DFT results

compound; system; theory; remark; smallest bonded Zr–O distance [angstrom]; largest bonded Zr–O distance [angstrom]; Zr(surface)-F(adsorbate) bond distance [angstrom]
bare monoclinic-phase ZrO₂ (1̄11) substrate; "surface Zr atom (bonded to 5 O, and to F of the adsorbate; 0.7 Å below the adsorbate-free surface's top heavy atom) beside the adsorbed product of the step WF5* → WF4* + F* (earlier: WF6 dissociates at its bond to F), coverage 0.75 per nm²"; r²SCAN+rVV10; the product may have lower forms; 1.92; 2.39; 2.26